[r²SCAN] ZrNiAl-type ErAgSn: Er 5d partial density of states at the Fermi level per eV per Er atom = 0.26, Ag 4d partial density of states at the Fermi level per eV per Ag atom = 0.017, Sn 5s partial density of states at the Fermi level per eV per Sn atom = 0.003, Sn 5p partial density of states at the Fermi level per eV per Sn atom = 0.091
[r²SCAN] Hf2Mn4Al3C3 [C2/c, #15]: Hf 5d partial density of states at the Fermi level per eV per Hf atom = 0.50, Mn 3d partial density of states at the Fermi level per eV per Mn atom = 0.65, Al 3p partial density of states at the Fermi level per eV per Al atom = 0.15, C 2p partial density of states at the Fermi level per eV per C atom = 0.12
[r²SCAN] Mg4Pt2GaAl [P-6m2, #187]: Pt 5d partial density of states at the Fermi level per eV per Pt atom = 0.13, Ga 4s partial density of states at the Fermi level per eV per Ga atom = 0.049, Ga 4p partial density of states at the Fermi level per eV per Ga atom = 0.53, Al 3p partial density of states at the Fermi level per eV per Al atom = 0.55
[r2SCAN+rVV10] Ba3Pd2Bi4 [C2/m, #12]: Ba 5d partial density of states at the Fermi level per eV per Ba atom = 0.35, Pd 4d partial density of states at the Fermi level per eV per Pd atom = 0.33, Bi 6s partial density of states at the Fermi level per eV per Bi atom = 0.020, Bi 6p partial density of states at the Fermi level per eV per Bi atom = 0.49
[r²SCAN] HfTi4Ir5 [P4/mmm, #123]: Hf 5d partial density of states at the Fermi level per eV per Hf atom = 0.78, Ti 3d partial density of states at the Fermi level per eV per Ti atom = 1.04, Ir 5d partial density of states at the Fermi level per eV per Ir atom = 0.34
[r²SCAN] CrPt2Zn [I4/mmm, #139]: Cr 3d partial density of states at the Fermi level per eV per Cr atom = 1.11, Pt 5d partial density of states at the Fermi level per eV per Pt atom = 0.38, Zn 3d partial density of states at the Fermi level per eV per Zn atom = 0.008
[r²SCAN] Ti6Sn2S [P-62m, #189]: Ti 3d partial density of states at the Fermi level per eV per Ti atom = 1.02, Sn 5s partial density of states at the Fermi level per eV per Sn atom = 0.007, Sn 5p partial density of states at the Fermi level per eV per Sn atom = 0.13, S 3p partial density of states at the Fermi level per eV per S atom = 0.027
[r²SCAN] Sr6Zn5In [Cmmm, #65]: Sr 4d partial density of states at the Fermi level per eV per Sr atom = 0.70, Zn 3d partial density of states at the Fermi level per eV per Zn atom = 0.005, In 5s partial density of states at the Fermi level per eV per In atom = 0.043, In 5p partial density of states at the Fermi level per eV per In atom = 1.10
[r²SCAN] La2Pd3CuAs4 [P-4m2, #115]: La 5d partial density of states at the Fermi level per eV per La atom = 0.30, La 4f partial density of states at the Fermi level per eV per La atom = 0.094, Pd 4d partial density of states at the Fermi level per eV per Pd atom = 0.24, Cu 3d partial density of states at the Fermi level per eV per Cu atom = 0.11, As 4s partial density of states at the Fermi level per eV per As atom = 0.027, As 4p partial density of states at the Fermi level per eV per As atom = 0.29
[r²SCAN] Ta2Mn3Os [R-3m]: Ta 5d partial density of states at the Fermi level per eV per Ta atom = 0.83, Mn 3d partial density of states at the Fermi level per eV per Mn atom = 0.69, Os 5d partial density of states at the Fermi level per eV per Os atom = 0.54
[r²SCAN] Ca2ReN3 [C2/c, #15]: Ca 3d partial density of states at the Fermi level per eV per Ca atom = 0.059, Re 5d partial density of states at the Fermi level per eV per Re atom = 0.26, N 2p partial density of states at the Fermi level per eV per N atom = 0.055
[r²SCAN] PtBi2S [R-3m, #166]: Pt 5d partial density of states at the Fermi level per eV per Pt atom = 0.18, Bi 6s partial density of states at the Fermi level per eV per Bi atom = 0.025, Bi 6p partial density of states at the Fermi level per eV per Bi atom = 0.50, S 3p partial density of states at the Fermi level per eV per S atom = 0.29
[r²SCAN] La4InSi3 [Pmm2, #25]: La 5d partial density of states at the Fermi level per eV per La atom = 0.68, La 4f partial density of states at the Fermi level per eV per La atom = 0.079, In 5s partial density of states at the Fermi level per eV per In atom = 0.014, In 5p partial density of states at the Fermi level per eV per In atom = 0.27, Si 3p partial density of states at the Fermi level per eV per Si atom = 0.20
[r²SCAN] Sr2Sn3Ge [Pmm2, #25]: Sr 4d partial density of states at the Fermi level per eV per Sr atom = 0.24, Sn 5s partial density of states at the Fermi level per eV per Sn atom = 0.065, Sn 5p partial density of states at the Fermi level per eV per Sn atom = 0.28, Ge 4s partial density of states at the Fermi level per eV per Ge atom = 0.079, Ge 4p partial density of states at the Fermi level per eV per Ge atom = 0.27
[r²SCAN] CaAuIn4 [Pmma]: Ca 3d partial density of states at the Fermi level per eV per Ca atom = 0.29, Au 5d partial density of states at the Fermi level per eV per Au atom = 0.069, In 5s partial density of states at the Fermi level per eV per In atom = 0.11, In 5p partial density of states at the Fermi level per eV per In atom = 0.34
[r²SCAN] Mg3Pd6Al [P21/m, #11]: Pd 4d partial density of states at the Fermi level per eV per Pd atom = 0.19, Al 3p partial density of states at the Fermi level per eV per Al atom = 0.44
[r2SCAN+rVV10] Ba2Ca4Bi3F2 [I4/mmm]: Ba 5d partial density of states at the Fermi level per eV per Ba atom = 1.24, Ca 3d partial density of states at the Fermi level per eV per Ca atom = 0.13, Bi 6s partial density of states at the Fermi level per eV per Bi atom = 0.005, Bi 6p partial density of states at the Fermi level per eV per Bi atom = 0.038, F 2p partial density of states at the Fermi level per eV per F atom = 0.007
[r²SCAN] YbRu4B4 [I41/acd, #142]: Yb 5d partial density of states at the Fermi level per eV per Yb atom = 0.44, Yb 4f partial density of states at the Fermi level per eV per Yb atom = 1.69, Ru 4d partial density of states at the Fermi level per eV per Ru atom = 1.14, B 2p partial density of states at the Fermi level per eV per B atom = 0.18
[r2SCAN+rVV10] La4Te7 [P-42m, #111]: La 5d partial density of states at the Fermi level per eV per La atom = 0.16, La 4f partial density of states at the Fermi level per eV per La atom = 0.032, Te 5s partial density of states at the Fermi level per eV per Te atom = 0.005, Te 5p partial density of states at the Fermi level per eV per Te atom = 0.10
[r²SCAN] Zr4MnNiAs2 [Pm]: Zr 4d partial density of states at the Fermi level per eV per Zr atom = 0.65, Mn 3d partial density of states at the Fermi level per eV per Mn atom = 0.51, Ni 3d partial density of states at the Fermi level per eV per Ni atom = 0.31, As 4s partial density of states at the Fermi level per eV per As atom = 0.010, As 4p partial density of states at the Fermi level per eV per As atom = 0.084
[r²SCAN] YCuZn [Pnma, #62]: Y 4d partial density of states at the Fermi level per eV per Y atom = 1.02, Cu 3d partial density of states at the Fermi level per eV per Cu atom = 0.075, Zn 3d partial density of states at the Fermi level per eV per Zn atom = 0.010
[r²SCAN] Pd4B [C2/c]: Pd 4d partial density of states at the Fermi level per eV per Pd atom = 0.21, B 2p partial density of states at the Fermi level per eV per B atom = 0.14
[r²SCAN] Y2Mn4Cu3C3 [C2/c, #15]: Y 4d partial density of states at the Fermi level per eV per Y atom = 0.51, Mn 3d partial density of states at the Fermi level per eV per Mn atom = 0.81, Cu 3d partial density of states at the Fermi level per eV per Cu atom = 0.11, C 2p partial density of states at the Fermi level per eV per C atom = 0.17
[r²SCAN] Ti4Pt2Ga5 [P2/m, #10]: Ti 3d partial density of states at the Fermi level per eV per Ti atom = 0.58, Pt 5d partial density of states at the Fermi level per eV per Pt atom = 0.14, Ga 4s partial density of states at the Fermi level per eV per Ga atom = 0.025, Ga 4p partial density of states at the Fermi level per eV per Ga atom = 0.14